[DFT (PBEsol)] BeRaCl₄ in I4₁/a, tetragonal: formation energy per atom = -2.02 eV per atom
[r2SCAN meta-GGA] KThP3O10 in P212121: static dielectric constant κ = 9.9
[r2SCAN, for the best-conducting or the mean polarisation] Rb10Cu7Hg5Te20 in P-4m2, wavelength: 555, thickness: 200: first plasmon energy E_p (best-conducting or mean polarisation) = 1.80 eV
[r2SCAN meta-GGA] TlCsO₂ in C2/c, monoclinic: net spin moment = 0.00 μB per atom
[r2SCAN meta-GGA] Mo3B2 in P4/mbm: formation energy per atom = -0.40 eV per atom
[the Wannier-Mott model (on r2SCAN's masses and permittivity)] Cu3Ga3Se4S2 in C2: Wannier-Mott exciton radius = 57.7 Å, exciton binding energy in the hydrogenic Wannier model = 0.014 eV
[r2SCAN+rVV10] Zr₂PTe₂ in R3̄m, rhombohedral: charge-current spin polarization P_j (majority spin positive) = 0.0 %, Fermi velocity (RMS average) = 6.21 10⁵ m/s, smallest principal plasma frequency = 1.93 eV, resistivity × mean free path (ρλ) = 23.5 10⁻¹⁶ Ω m², ρ × λ (best axis) = 17.2 10⁻¹⁶ Ω m², resistivity × electron MFP, worst axis = 86.2 10⁻¹⁶ Ω m²
[Boltzmann equation in r2SCAN] Zn₃NaK₂P₃ in P6̄m2, hexagonal, temperature: 300: κ_l,avg (300 K, phonon BTE, r2SCAN) = 3.46 W/(m K)
[PBEsol with the coupling to phonons] Ru₄Nb₃Sc in Im3̄m, cubic: γ = 52.16 mJ/(mol K²)
[DFT (PBEsol)] AlBe₂Cu₂Y in Cmmm, orthorhombic: V/N = 13.7 Å3/atom
[r2SCAN+rVV10] Sn₂InLu in P4/mmm, tetragonal: width of the photon-energy range with indefinite permittivity = 0.00 eV, CIE 1976 a,b chroma = 2, lightness L* = 88, a* (+ red, − green) = 0.00, b* color value (+ yellow, − blue) = 2, smallest principal value of ħω_p = 7.36 eV
[DFT (PBE)] Ca2HgBr6 in P-31m: calculated density = 4.33 g/cm³, formation energy ΔE_cp relative to the most competing phases = 85 meV per atom, crystal binding energy relative to isolated atoms = 2.82 eV per atom
[r2SCAN meta-GGA] Y4ScSi3 in P-31m, wavelength: 633, thickness: 10: smallest principal value of ħω_p = 1.76 eV, reflectance at 633 nm = 49 %, negative of the ratio of the real to the imaginary part of the permittivity at 633 nm = 0.00, lightness L* = 74, a* (+ red, − green) = 1, b* color value (+ yellow, − blue) = 0.00
[r2SCAN meta-GGA] Cd₂SbI in P4̄m2, tetragonal: r2SCAN electronic dielectric constant = 7.58
[r2SCAN+D4] ZnSbAs in Pna2₁, orthorhombic: V/N = 26.6 Å3/atom
[PET-OMat, anharmonic (SCPH), on a structure that the potential relaxed and DFT didn't] PtNa₂As₂ in Cmcm, orthorhombic, temperature: 600: static ω_min in the supercell (SCPH, ML potential, T = 600 K) = 17 cm⁻¹, SCPH static frequency of the lowest cell-doubling phonon at 600 K with an MLIP = 20 cm⁻¹, static frequency of the lowest-lying zone-centre optic mode at 600 K by SCPH with a machine-learning interatomic potential = 35 cm⁻¹, anharmonicity measure σ including zero-point motion at 600 K from SCPH with a machine-learned potential = 0.46, mean atomic volume at 600 K by SCPH with a machine-learned force field (MLFF) = 24.05 Å3/atom, SCPH phonon free energy at 600 K using a machine learning interatomic potential = -211.2 meV per atom
[anisotropic Eliashberg theory in PBEsol] BaGe in Cmcm: superconducting critical temperature T_c (anisotropic Migdal–Eliashberg) = 0.0 K
[HSE06 hybrid DFT] Ni₃Rb₂Se₄ in Fmmm, orthorhombic: calculated direct band gap = 2.07 eV
[r2SCAN meta-GGA] Ga₂PtTe₄ in I4/m, tetragonal: r2SCAN electronic dielectric constant = 11.84
[r2SCAN meta-GGA] ReW₂Hf₃Ge₃ in Amm2, orthorhombic: formation energy per atom = -0.41 eV per atom
[r2SCAN meta-GGA] LiN₃ in P6/mmm, hexagonal: V/N = 14.4 Å3/atom
[a calculation of effective masses (r2SCAN on HSE06+D3's structure, without spin-orbit coupling)] AlIn₂AsSe₃ in P3m1, trigonal: avg. m_h* = 0.91 m_0, electron density-of-states effective mass = 0.12 m_0, electron effective mass in the lightest direction = 0.12 m_0, maximum directional electron effective mass = 0.14 m_0, interband spacing to the next-higher band at the electron band edge = 1.51 eV, valence-band DOS effective mass = 2.30 m_0
[the Bethe-Salpeter equation (on r2SCAN's bands)] PbMoO4 in I41/amd: lowest singlet exciton binding energy from the Bethe–Salpeter equation = 0.532 eV, first bright exciton energy above S_1 = 0.000 meV, total oscillator strength of the first bright excitonic transition = 1.81 per nm³, oscillator strength of the first bright exciton along its strongest polarization direction = 5.4 per nm³
[anisotropic Eliashberg theory in PBEsol] GaLaSb₂ in C222₁, orthorhombic: superconducting critical temperature T_c (anisotropic Migdal–Eliashberg) = 0.0 K